DFT results

[r2SCAN meta-GGA] chalcopyrite CuAlSe₂ in I4̄2d, #122: avg. Bader vol. (Cu) = 15.3 Å^3, avg. Bader vol. (Al) = 6.4 Å^3, avg. Bader vol. (Se) = 32.4 Å^3
[r2SCAN meta-GGA] YSc2Mg in P4mm: avg. Bader vol. (Y) = 25.3 Å^3, avg. Bader vol. (Sc) = 23.4 Å^3, avg. Bader vol. (Mg) = 29.0 Å^3
[r2SCAN meta-GGA] Ca₈La in I4/mmm, #139: avg. Bader vol. (Ca) = 33.1 Å^3, avg. Bader vol. (La) = 114.1 Å^3
[r2SCAN meta-GGA] VNi₆Pt in P6̄m2, #187: avg. Bader vol. (V) = 9.5 Å^3, avg. Bader vol. (Ni) = 10.9 Å^3, avg. Bader vol. (Pt) = 16.1 Å^3
[r2SCAN meta-GGA] Li₂Sm₂Ge₃ in Cmcm, #63: avg. Bader vol. (Li) = 3.4 Å^3, avg. Bader vol. (Sm) = 20.6 Å^3, avg. Bader vol. (Ge) = 30.4 Å^3
[r2SCAN meta-GGA] Fe3Ru in P4/mmm: avg. Bader vol. (Fe) = 11.3 Å^3, avg. Bader vol. (Ru) = 15.8 Å^3
[r2SCAN meta-GGA] Sc6Ir5Pt in Cmmm: avg. Bader vol. (Sc) = 9.5 Å^3, avg. Bader vol. (Ir) = 24.1 Å^3, avg. Bader vol. (Pt) = 23.7 Å^3
[r2SCAN meta-GGA] MgAu₄Al₂ in P6₃/mmc, #194: avg. Bader vol. (Mg) = 5.8 Å^3, avg. Bader vol. (Au) = 24.8 Å^3, avg. Bader vol. (Al) = 6.8 Å^3